Computed values

BiPSb₂Sr₂ in #74 by PBEsol (remark: doubtful: the cell and its end members may not have kept one structure) -> ΔH_mix relative to SrSbP (P4/nmm) and SrSbBi (P4/nmm) 35.74 meV per atom